DFT results

[r2SCAN] KC3ON4H (space group Fdd2, No. 43): enthalpy of formation = -0.5 eV per atom
[r2SCAN] Sc3Co2Al (space group Fd-3m, No. 227): net spin moment = 0.0 Bohr magnetons per atom
[PET-MAD corrected by r2SCAN+U, by classical dynamics] BaCdO2 (space group P3121, No. 152), element: O, temperature: 1200, vacancies: 2: log10 O self-diffusivity (or upper limit) in MD simulations with a DFT-corrected force field at T = 1200 K and 2% O-site vacancy concentration = -6.31 cm²/s, log O-ion conductivity (or upper bound) at 1200 K with 2% O vacancies = -0.67 log₁₀ of S/cm
[r2SCAN] Ga2IrO6(101) (space group Pnnm, No. 58): WF = 6.9 eV